Calculated properties

Formula, Method, Remark, Result
monoclinic Ti8Se3 (001) covered by body-centered cubic Na (110), r2SCAN+rVV10, -, work of separation 0.997 J/m²; shortest distance across 2.80 Å; contact potential -0.810 eV
AlAsSb (12.5% Sb)/In0.25Al0.5Ga0.25As0.9375Sb0.0625 on GaAs(001), HSE06 with spin–orbit coupling, -, electron barrier from the first layer into the second 0.145 eV; hole barrier from the first layer into the second -0.226 eV; theoretical first layer's gap 1.62 eV; theoretical second layer's gap 1.54 eV
W3Al on amorphous HfO2, r²SCAN, a learned potential made the glass; this method failed a lab check: effective work function on HfO₂, effective work function 3.66 eV
ZrS3/SnSe2 van der Waals heterostructure, r2SCAN+rVV10 with HSE06 band edges, this method failed a lab check: barrier for holes, hole barrier from the lower sheet into the upper 0.174 eV